Simulation summary

amorphous SiO₂ bearing 4.1 OH groups per square nanometer, N atom (in a molecule with no bond to the surface; bonded to 2 C and Si) of intact adsorbed SiH2(NEt2)2, 0.69 nm⁻² coverage by HSE06 ΔSCF on r2SCAN+rVV10 geometries (remark: not checked against measurements; one small patch, and a learned potential made the glass; the surface is metastable, as it has a lower form) -> core-level N 1s binding-energy shift (relative to N bonded to 2 C and Si in gaseous SiH2(NEt2)2) -0.04 eV
β-Si₃N₄(0001) termination carrying 6.0 NH₂ + 6.0 NH per nm², N atom (in F5H5HfN3W; bonded to 3 H and Hf; donating an H bond to F, donating an H bond to N) of the adsorbed product of the step Hf-N-H* + WF6 → Hf-N-WF5* + HF (earlier: HfCl4 binds at N-H and loses Cl as HCl, then NH3 replaces the grafted group's Cl with NH2, releasing HCl (three times)), 0.67 nm⁻² coverage by r2SCAN ΔSCF on r2SCAN+rVV10 geometries (remark: not checked against measurements; the product may have lower forms) -> N 1s chemical shift referenced to the nitrogen atom bonded to 3 H in the free NH₃ molecule -1.57 eV, N 1s binding-energy shift excluding final-state relaxation, relative to N coordinated to 3 H in gaseous NH₃ 0.41 eV, final-state contribution to the N 1s core-level shift relative to N bonded to 3 H in gas-phase NH₃ -1.98 eV
Ru(0001) surface with a monolayer of hydrogen adsorbed at fcc hollow sites, N atom (in C10H31N5Ta, which has no bond to the surface; bonded to 2 C and Ta; N-C 1.44 to 1.45 Å, N-Ta 2.02 Å) of reacted Ta(NMe2)5 (turned into C10H31N5Ta (with H from the slab, with no bond to the surface)), 0.99 nm⁻² coverage by RPBE ΔSCF on r2SCAN+rVV10 geometries (remark: not checked against measurements; other products may be lower; the hole is probably overscreened in this small cell; a charge-transfer final state, so the main line may lie higher) -> N 1s photoemission binding-energy shift ΔEb from N bonded to 2 C and Ta in gas-phase PDMAT (averaged over the molecule's inequivalent atoms of this type), corrected by adding the surface's pre-adsorption work function 1.39 eV